a-SiO2 (4.1 OH/nm²), reaction [C6H14Si]H* + RuO4 → [C6H14Si]ORuO2(OH)* at a full inhibitor layer of butyl(dimethylamino)dimethylsilane (bound by SiMe2(nBu)(NMe2) + H* → SiC6H15* + C2H7N; 2.1 per nm²), 1.45 nm² supercell | HSE06-D3(BJ)//r2SCAN+rVV10 (remark: not checked against measurements; one patch of a glass that a learned potential made; the slab has a lower form) | reaction energy (from the separated reactants to the adsorbed products): -1.95 eV
Σ3 [1-10] (22-1)/(001) ATGB in rocksalt ZrN | RPBE (remark: not checked against measurements; a lower structure may exist) | grain boundary energy: 1.592 J/m²